First-principles data

crystal & system & theory & net spin on all the Ba atoms [electrons] & net spin on all the Hf atoms [electrons] & net spin on all the O atoms [electrons] \\
\hline
monoclinic HfO$_2$ & ($\mathrm{Ba_{Hf}}$ + $\mathrm{V_{O}}$) complex, S = 1/2 center of charge -1 and roughly C1 symmetry, on the O site coordinated by 3 Hf at 2.08 Å on average & DFT-HSE06 & 0.17 & 0.53 & 0.30 \\